Simulation summary

With r2SCAN+rVV10, we obtain for NaEu2InS4 (I-42m) (remark: the magnetic order is undecided) a largest atomic moment of 6.85 μB, a magnetisation of 0.92 T, a size of the spin polarisation at Fermi level of 100 % and a lead of parallel spins over the best other order of 3 meV per magnetic atom. With r²SCAN, we obtain for Ca$_2$MnMoO$_6$ (R3) a largest atomic moment of 3.87 μB, a magnetisation of 0.00 T and a lead of parallel spins over the best other order of -23.3 meV per magnetic atom.